Crystal; Space group; Method; Result
B3N2As; P3m1; LAK; atomic volume 9 Å³ per atom
ZnBr2; P42/nmc; PET-OMAD-S+D3(BJ) (machine-learned potential); maximum phonon frequency at Γ (simulation cell) 256.4 cm⁻¹